HSEsol gives a nanosheet of GeSb₂Te₄ (2L, θ = 180°, Te atop Te) (remark: doubtful: the step to a band edge, which was taken from another method's bands, may not hold here) a vacuum work function of 4.2 eV.
vdW-DF-cx gives a sheet of ZnAl2S4 (two layers, parallel, S over Al) (remark: doubtful) a vacuum work function of 3.1 eV.